Compound & Space group & Case & Theory & Remark & Result \\
\hline
ScPdNi4 & F-43m & Zr substituting for Sc, 1 in 4 & DFT-PBEsol & - & ΔE_sub -0.37 eV \\
As3Ga4InP2 & I-4m2, no. 119 & - & PET-OMat-S (machine-learned potential) & - & lowest zone-center optical phonon frequency (negative if imaginary) 54.70 cm⁻¹ \\
AlB2-type TaB2 & P6/mmm & - & r2SCAN+SOC & - & N(E) within ~0.4 eV of E_F 0.310 states/eV per atom \\
Li4MoO5 & P-1, no. 2 & phosphorus-on-oxygen substitution (PO) (site 2 of 5), on 1 of 20 sublattice sites & r2SCAN+D3(BJ)-ATM & - & cell spin magnetic moment 1 μ_B \\
CN4NbZr4 & Cm, no. 8 & - & DFT-HSE06 & - & N(E) within ~0.4 eV of E_F 0.305 states/eV per atom \\
GeSi & Imm2, no. 44 & neutral missing germanium atom (VGe) (next to 3 Ge and 1 Si), supercell of 32 atoms, under germanium-rich conditions & SevenNet-0 (machine-learned potential) & - & ΔE_f 1.70 eV \\
(001) Au4Ba3Cu2 surface & C2/m, no. 12 & t_film = 8.7 Å & DFT-HSE06 & doubtful & N(E) within ~0.2 eV of E_F 0.287 states/eV per atom \\
(100) Se3SiY4 surface & I4/mmm, no. 139 & t_film = 8.6 Å & DFT-r2SCAN & - & average nearest-neighbor distance 2.811 Å; z_max − z_min of the slab's atomic positions 6.109 Å; separation of the closest pair of atoms 2.700 Å \\